Computed values

Calculations on MgTiRhGa [F-43m] with r2SCAN shifted to the HSE06 gap yield a static refractive index n(0) of 4.45, an electronic dielectric constant of 19.8, a real part of the complex refractive index at 589 nm of 7.78, an E_onset (direct absorption, α = 1/μm) of 1.86 eV, a computed onset energy in excess of the band gap Eg of 0.73 eV and an E_onset (direct absorption, α = 10/μm) of 1.94 eV.
With r2SCAN+rVV10 shifted to the HSE06 gap, we obtain for C20H14OS [P21/m] a static refractive index n(0) of 2.22, an electronic dielectric constant of 4.92, a real part of the complex refractive index at 589 nm of 2.85, a Δn(λ → ∞) of 1.072, a Δn(589 nm) of 2.216 and an E_onset (direct absorption, α = 1/μm) of 1.89 eV.
Calculations on Ba5Gd8Co4O21 [I4/m] with r2SCAN+U shifted to the HSE06 gap yield a static refractive index n(0) of 2.04, an electronic dielectric constant of 4.18, a real part of the complex refractive index at 589 nm of 2.09, a Δn(λ → ∞) of 0.029, a Δn(589 nm) of 0.033 and a reciprocal dispersive power of 34.
With r2SCAN+rVV10 shifted to the HSE06 gap, we obtain for Rb2K3AuP2 [P63/mmc] a static refractive index n(0) of 2.43, an electronic dielectric constant of 5.91, a real part of the complex refractive index at 589 nm of 3.34, a Δn(λ → ∞) of 0.652, a Δn(589 nm) of 1.912 and an E_onset (direct absorption, α = 1/μm) of 1.51 eV.
With r2SCAN+U shifted to the HSE06 gap, we obtain for TbYCr2O8 [F222] a static refractive index n(0) of 2.15, an electronic dielectric constant of 4.62, a real part of the complex refractive index at 589 nm of 2.50, a Δn(λ → ∞) of 0.172, a Δn(589 nm) of 0.142 and an E_onset (direct absorption, α = 1/μm) of 2.30 eV.
With r2SCAN+rVV10 shifted to the HSE06 gap, we obtain for ordered In0.25Ga0.75Sb [P-43m] a static refractive index n(0) of 3.80, an electronic dielectric constant of 14.4, a real part of the complex refractive index at 589 nm of 4.59, an E_onset (direct absorption, α = 1/μm) of 0.60 eV, a computed onset energy in excess of the band gap Eg of 0.07 eV and an E_onset (direct absorption, α = 10/μm) of 1.84 eV.
With r2SCAN+rVV10 shifted to the HSE06 gap, we obtain for C10H16N4O8P2 [P-1] a static refractive index n(0) of 1.80, an electronic dielectric constant of 3.24, a real part of the complex refractive index at 589 nm of 1.91, a Δn(λ → ∞) of 0.529, a Δn(589 nm) of 0.752 and an E_onset (direct absorption, α = 1/μm) of 2.94 eV.
With r2SCAN+U shifted to the HSE06 gap, we obtain for Ba4Mn3TiO12 [R-3m] a static refractive index n(0) of 2.28, an electronic dielectric constant of 5.20, a real part of the complex refractive index at 589 nm of 2.39, a Δn(λ → ∞) of 0.099, a Δn(589 nm) of 0.119 and a reciprocal dispersive power of 16.
With r2SCAN+U+rVV10 shifted to the HSE06 gap, we obtain for Cs2KMn3Cl9 [R3m] a static refractive index n(0) of 1.74, an electronic dielectric constant of 3.03, a real part of the complex refractive index at 589 nm of 1.77, a Δn(λ → ∞) of 0.014, a Δn(589 nm) of 0.015 and a reciprocal dispersive power of 42.
With r2SCAN+rVV10 shifted to the HSE06 gap, we obtain for Cs2S5 [P212121] a static refractive index n(0) of 2.05, an electronic dielectric constant of 4.20, a real part of the complex refractive index at 589 nm of 2.17, a Δn(λ → ∞) of 0.110, a Δn(589 nm) of 0.146 and an E_onset (direct absorption, α = 1/μm) of 2.74 eV.
Calculations on Hf2(PO4)2(SeO4) [Cc] with r2SCAN shifted to the HSE06 gap yield a static refractive index n(0) of 1.64, an electronic dielectric constant of 2.70, a real part of the complex refractive index at 589 nm of 1.66, a Δn(λ → ∞) of 0.017, a Δn(589 nm) of 0.018 and a reciprocal dispersive power of 52.
With r2SCAN+rVV10 shifted to the HSE06 gap, we obtain for Ba5GeBi2 [Pnma] a static refractive index n(0) of 3.64, an electronic dielectric constant of 13.2, a real part of the complex refractive index at 589 nm of 3.35, a Δn(λ → ∞) of 0.183, a Δn(589 nm) of 0.689 and an E_onset (direct absorption, α = 1/μm) of 0.87 eV.
Calculations on ordered LaBr2.5Cl0.5 [Pm] with r2SCAN+rVV10 shifted to the HSE06 gap yield a static refractive index n(0) of 2.00, an electronic dielectric constant of 4.01, a real part of the complex refractive index at 589 nm of 2.05, a Δn(λ → ∞) of 0.053, a Δn(589 nm) of 0.058 and a reciprocal dispersive power of 28.
Calculations on CsK2PuF6 [R3] with r2SCAN shifted to the HSE06 gap yield a static refractive index n(0) of 1.43, an electronic dielectric constant of 2.05, a real part of the complex refractive index at 589 nm of 1.44, a Δn(λ → ∞) of 0.008, a Δn(589 nm) of 0.008 and a reciprocal dispersive power of 71.
Calculations on HoTeI [Pmmn] with r2SCAN+rVV10 shifted to the HSE06 gap yield a static refractive index n(0) of 2.49, an electronic dielectric constant of 6.20, a real part of the complex refractive index at 589 nm of 2.76, a Δn(λ → ∞) of 0.233, a Δn(589 nm) of 0.414 and an E_onset (direct absorption, α = 1/μm) of 2.80 eV.
Calculations on Rb3Sr2PaO6 [C2/m] with r2SCAN shifted to the HSE06 gap yield a static refractive index n(0) of 1.79, an electronic dielectric constant of 3.19, a real part of the complex refractive index at 589 nm of 1.81, a Δn(λ → ∞) of 0.036, a Δn(589 nm) of 0.038 and a reciprocal dispersive power of 41.
With r2SCAN+U+rVV10 shifted to the HSE06 gap, we obtain for MnTiCl6 [P-31m] a static refractive index n(0) of 1.99, an electronic dielectric constant of 3.97, a real part of the complex refractive index at 589 nm of 2.13, a Δn(λ → ∞) of 0.132, a Δn(589 nm) of 0.176 and an E_onset (direct absorption, α = 1/μm) of 2.59 eV.
With r2SCAN shifted to the HSE06 gap, we obtain for KTl2ReF8 [P2/m] a static refractive index n(0) of 1.66, an electronic dielectric constant of 2.77, a real part of the complex refractive index at 589 nm of 1.92, a Δn(λ → ∞) of 0.136, a Δn(589 nm) of 0.692 and an E_onset (direct absorption, α = 1/μm) of 2.09 eV.
With r2SCAN+rVV10 shifted to the HSE06 gap, we obtain for C22H28I4N4O2PtS2 [P-1] a static refractive index n(0) of 2.07, an electronic dielectric constant of 4.30, a real part of the complex refractive index at 589 nm of 2.35, a Δn(λ → ∞) of 0.547, a Δn(589 nm) of 1.001 and an E_onset (direct absorption, α = 1/μm) of 2.55 eV.
Calculations on SeF [P1] with r2SCAN+rVV10 shifted to the HSE06 gap yield a static refractive index n(0) of 2.17, an electronic dielectric constant of 4.71, a real part of the complex refractive index at 589 nm of 2.43, a Δn(λ → ∞) of 0.537, a Δn(589 nm) of 0.766 and an E_onset (direct absorption, α = 1/μm) of 2.45 eV.
With r2SCAN shifted to the HSE06 gap, we obtain for Mn3S4 [P-1] a static refractive index n(0) of 3.44, an electronic dielectric constant of 11.9, a real part of the complex refractive index at 589 nm of 2.85, a Δn(λ → ∞) of 0.919, a Δn(589 nm) of 0.462 and an E_onset (direct absorption, α = 1/μm) of 1.21 eV.
With r2SCAN+rVV10 shifted to the HSE06 gap, we obtain for InI2Br [P-1] a static refractive index n(0) of 2.21, an electronic dielectric constant of 4.89, a real part of the complex refractive index at 589 nm of 2.35, a Δn(λ → ∞) of 0.065, a Δn(589 nm) of 0.075 and an E_onset (direct absorption, α = 1/μm) of 2.99 eV.
Calculations on NaC10NF14 [P-1] with r2SCAN+rVV10 shifted to the HSE06 gap yield a static refractive index n(0) of 1.56, an electronic dielectric constant of 2.44, a real part of the complex refractive index at 589 nm of 1.58, a Δn(λ → ∞) of 0.222, a Δn(589 nm) of 0.247 and a reciprocal dispersive power of 37.
With r2SCAN shifted to the HSE06 gap, we obtain for Cd(SO2)2(AsF6)2 [Fdd2] a static refractive index n(0) of 1.54, an electronic dielectric constant of 2.38, a real part of the complex refractive index at 589 nm of 1.56, a Δn(λ → ∞) of 0.056, a Δn(589 nm) of 0.061 and a reciprocal dispersive power of 50.
Calculations on YNbO4 [P2/c] with r2SCAN shifted to the HSE06 gap yield a static refractive index n(0) of 2.10, an electronic dielectric constant of 4.42, a real part of the complex refractive index at 589 nm of 2.15, a Δn(λ → ∞) of 0.125, a Δn(589 nm) of 0.137 and a reciprocal dispersive power of 36.
Calculations on MgSnF6 [P312] with r2SCAN shifted to the HSE06 gap yield a static refractive index n(0) of 1.44, an electronic dielectric constant of 2.07, a real part of the complex refractive index at 589 nm of 1.44, a Δn(λ → ∞) of 0.005, a Δn(589 nm) of 0.005 and a reciprocal dispersive power of 94.
Calculations on La2Be2O5 [C2/c] with r2SCAN shifted to the HSE06 gap yield a static refractive index n(0) of 1.98, an electronic dielectric constant of 3.92, a real part of the complex refractive index at 589 nm of 2.01, a Δn(λ → ∞) of 0.062, a Δn(589 nm) of 0.064 and a reciprocal dispersive power of 46.
Calculations on Na2AgMgF6 [P21/c] with r2SCAN shifted to the HSE06 gap yield a static refractive index n(0) of 1.50, an electronic dielectric constant of 2.24, a real part of the complex refractive index at 589 nm of 1.52, a Δn(λ → ∞) of 0.125, a Δn(589 nm) of 0.152 and a reciprocal dispersive power of 24.
Calculations on C17H17BrO4 [P-1] with r2SCAN+rVV10 shifted to the HSE06 gap yield a static refractive index n(0) of 1.70, an electronic dielectric constant of 2.88, a real part of the complex refractive index at 589 nm of 1.73, a Δn(λ → ∞) of 0.241, a Δn(589 nm) of 0.272 and a reciprocal dispersive power of 28.
With r2SCAN+rVV10 shifted to the HSE06 gap, we obtain for C30H28N2O4S4 [P-1] a static refractive index n(0) of 2.09, an electronic dielectric constant of 4.35, a real part of the complex refractive index at 589 nm of 2.40, a Δn(λ → ∞) of 0.998, a Δn(589 nm) of 1.853 and an E_onset (direct absorption, α = 1/μm) of 1.87 eV.
Calculations on Sr2ZnSi2O7 [P-421m] with r2SCAN shifted to the HSE06 gap yield a static refractive index n(0) of 1.65, an electronic dielectric constant of 2.73, a real part of the complex refractive index at 589 nm of 1.67, a Δn(λ → ∞) of 0.006, a Δn(589 nm) of 0.006 and a reciprocal dispersive power of 67.
With r2SCAN+U shifted to the HSE06 gap, we obtain for Cr2NbV3(PO4)6 [P1] a static refractive index n(0) of 1.81, an electronic dielectric constant of 3.27, a real part of the complex refractive index at 589 nm of 1.88, a Δn(λ → ∞) of 0.080, a Δn(589 nm) of 0.101 and an E_onset (direct absorption, α = 1/μm) of 2.21 eV.